| formula | symmetry | system | theory | remark | result |
|---|---|---|---|---|---|
| In2Ga4PSb5 | P3m1 | - | DFT-PBEsol | - | elastic constant C33 107.7 GPa; elastic constant C44 21.46 GPa; Poisson's ratio (Hill average) 0.283; Vickers hardness (empirical estimate) 3.753 GPa |
| Ta5Ti2 | I4/mmm | neutral Ti monovacancy, Ta-rich environment, 35 atoms per supercell | DFT-PBEsol | doubtful: the cell's symmetry or starting geometry may have kept it from a lower structure | formation energy 1.56 eV |
| Au4Ir3La8Pd | R-3m | neutral La monovacancy (next to 3 Au, 2 Ir and 1 Pd), 32-atom host supercell, chemical potentials taken from the elemental phases | vdW-DF-C09 | doubtful: it includes the strain energy of another functional's geometry | formation energy 3.44 eV |
| Fe2InTi | P4/mmm | (110)-oriented surface, 6.4 Å thick | BEEF-vdW | doubtful: it includes the strain energy of another functional's geometry | surface energy 1.48 J/m2 |
| ScCr2Pd9 | P4/mmm | neutral Pd-on-Sc antisite, 48-atom cell | DFT-r2SCAN | not the ground state | density of states within about 0.4 eV of the Fermi level 1.062 states/eV per atom; spin polarisation near the Fermi level 35.04 %; largest spin moment on one atom 3.524 μB |
| InMg2Ru | P63/mmc | In-site Sn, substituted fraction x = 1/8 | DFT-PBEsol | - | substitution energy -0.47 eV |
| Hf3Ti3CoSb2 | P-62m | - | r2SCAN+rVV10 | - | density of states within about 0.4 eV of the Fermi level 0.763 states/eV per atom |
| Cd2HgSe2Te | P3m1 | - | DFT-PBEsol | - | calculated gap between filled and empty levels 0.000 eV |
| InGa2Te3 | - | neutral Ga-on-Te antisite (site 6 of 6) in a sheet, 36-atom cell | DFT-r2SCAN | doubtful | ionization energy 4.95 eV |
| TaNbFe2B2 | Amm2 | - | DFT-r2SCAN | - | density of states within about 0.4 eV of the Fermi level 0.340 states/eV per atom; spin polarisation near the Fermi level -14.86 %; largest spin moment on one atom 2.622 μB |
| Rh2Ni | P-3m1 | (10-10) surface, 4.6 Å film | DFT-HSE06 | doubtful | work function 4.73 eV |
| Mg2Rh5CoB2 | P4/mbm | neutral B-on-Rh antisite (14-fold site), 40-atom cell, from the pure elements | MACE-MPA-0 (machine-learned potential) | - | formation energy 1.69 eV |
| ErPt | Pnma | (100) surface, 3.5 Å film | PET-OMat-S (machine-learned potential) | - | surface energy 1.18 J/m2 |
| AsSe3Y4 | Pm-3m | - | rMS-RPBEl | - | density of states within about 0.4 eV of the Fermi level 0.440 states/eV per atom |
| Al12Ni | Im-3 | (001)-oriented surface, 11.2 Å thick | DFT (LDA) | doubtful | density of states within about 0.2 eV of the Fermi level 0.396 states/eV per atom |
| TiTa3NbC4 | Cm | - | DFT-PBEsol | - | density of states within about 0.4 eV of the Fermi level 0.413 states/eV per atom; energy of mixing from TiNb4C4 and TiTa4C4 in the I4/m structure -1.657 meV/atom |